According to DFT (r2SCAN), MgCo₆As₃P [P6̄m2, hexagonal] (remark: metallic, and in good metals electrons carry most of the heat) has a B/G of 1.99, a longitudinal acoustic velocity of 6.04 km/s, a shear wave velocity of 3.32 km/s, an average elastic wave velocity v_m of 3.70 km/s, a Debye temperature of 476 K and a minimum lattice thermal conductivity κ_min of 1.3 W/m-K.